Calculated properties

Task: estimate the r²SCAN result for an O atom (bonded to 1 In and 2 Ga; to 2 In and 2 Ga without the defect; 2.82 Å from the defect) at an O vacancy holding one H (charge -1; as H on metal; the missing O was bonded to 3 In and 1 Zn; nearest metals Zn at 1.6 Å, In at 2.0 Å, In at 2.3 Å, In at 2.5 Å and Ga at 3.6 Å) in amorphous InGaZnO4 (remark: such values missed their lab check; a learned potential made the glass; metals trap two of the electrons, and in HSE06 such forms are almost never as stable as charge +1).
Answer: quadrupole coupling C_Q of ¹⁷O -3.39 MHz and field-gradient asymmetry η 0.84